DFT results

Task: estimate the r²SCAN result for Ni₅PdAl₆ (Cmmm).
Answer: formation energy per atom -0.69 eV atom⁻¹

Task: estimate the r2SCAN+U+rVV10 result for CsCrSnCl₆ (P312).
Answer: formation energy per atom -1.49 eV atom⁻¹

Task: estimate the r2SCAN+U result for Rb₃AgPu₂O₉ (P3̄m1).
Answer: formation energy per atom -2.05 eV atom⁻¹

Q: What does r2SCAN+rVV10 give for TlRe₃S₄Cl₂ (P1̄)?
A: The formation energy per atom is -0.84 eV atom⁻¹.

Task: estimate the r²SCAN result for CaYZnIn (P4mm).
Answer: formation energy per atom -0.47 eV atom⁻¹

Q: What does r²SCAN give for TaMnFeGa (F4̄3m)?
A: The formation energy per atom is -0.12 eV atom⁻¹.

Q: What does r²SCAN give for Ba₂SrZn₂ (Cmmm)?
A: The formation energy per atom is -0.12 eV atom⁻¹.

Q: What does r²SCAN give for NiCoCr₄S₈ (F4̄3m)?
A: The formation energy per atom is -0.92 eV atom⁻¹.

Q: What does r²SCAN give for ordered MgHf₀.₅Ti₀.₅N₂ (P2/m)?
A: The formation energy per atom is -1.59 eV atom⁻¹.

Task: estimate the r²SCAN result for Ti2TeS2 (P21/m).
Answer: formation energy per atom -1.33 eV atom⁻¹

Task: estimate the r²SCAN result for Y3ZnC (Pm-3m).
Answer: formation energy per atom -0.35 eV atom⁻¹

Task: estimate the r²SCAN result for Na₂MnNpS₄ (P2/m).
Answer: formation energy per atom -1.56 eV atom⁻¹